DFT results

WNbZrSnS8 [P-1, no. 2]; GFN1-xTB (tight binding); DOS near EF (about ±0.4 eV): 0.595 states/eV per atom; Voigt–Reuss–Hill shear modulus: 20.03 GPa; E_VRH: 49.46 GPa; ν (Hill average): 0.235; polycrystalline longitudinal sound velocity: 3.314 km/s; transverse elastic wave velocity in the polycrystal: 1.951 km/s
Hf2VS2Se3Te [Cm, no. 8]; rVV10; DOS near EF (about ±0.4 eV): 0.430 states/eV per atom; spin polarisation of the electronic states near the Fermi level: 40.41 %; max. atomic spin moment ms: 1.146 Bohr magnetons; ΔE_mix vs. Cm Hf3S2Se3Te and Cm V3S2Se3Te: 37.76 meV/atom
Ti2RuZn [P4/mmm]; r²SCAN+rVV10; DOS near EF (about ±0.4 eV): 0.486 states/eV per atom
Hf2TiPt9 [P-3m1]; DFT-HSE06; DOS near EF (about ±0.4 eV): 0.280 states/eV per atom
Ta2NbWGe2Si6 [I4mm, no. 107]; DFT-r2SCAN; DOS near EF (about ±0.4 eV): 0.255 states/eV per atom; ω_max(Γ) of the simulation cell: 364.0 cm⁻¹
Ca5NbO6 [C2/m, no. 12], +2.4% uniaxial strain parallel to [100]; DFT-PBEsol; DOS near EF (about ±0.4 eV): 0.480 states/eV per atom; strain energy Es: 4.365 meV/atom; uniaxial tensile stress (negative in compression): 4.584 GPa
CaAg2La [Immm, no. 71]; DFT (LDA); DOS near EF (about ±0.4 eV): 0.716 states/eV per atom
Ag3Y6Al2In [Immm, no. 71], in the unit cell of Mg3Y6Al2In; HSE12s; DOS near EF (about ±0.4 eV): 0.523 states/eV per atom
Ir6Zn3Al2Ga [Immm, no. 71], +1.2% [001]/[010] shear strain; MS-PBEl; DOS near EF (about ±0.4 eV): 0.324 states/eV per atom
Ca3FeCu2O6 [C2/m, no. 12]; MS-B86bl; DOS near EF (about ±0.4 eV): 0.145 states/eV per atom; spin polarisation of the electronic states near the Fermi level: -19.47 %; max. atomic spin moment ms: 2.793 Bohr magnetons
RhZnAl4 [I4_1/amd, no. 141]; DFT-HSE06; DOS near EF (about ±0.4 eV): 0.321 states/eV per atom
Pr2Sn2O5S2 [I4/mmm, no. 139], in the unit cell of Pr2Ti2O5S2; DFT-PBEsol; DOS near EF (about ±0.4 eV): 1.091 states/eV per atom; spin polarisation of the electronic states near the Fermi level: 96.64 %; max. atomic spin moment ms: 1.843 Bohr magnetons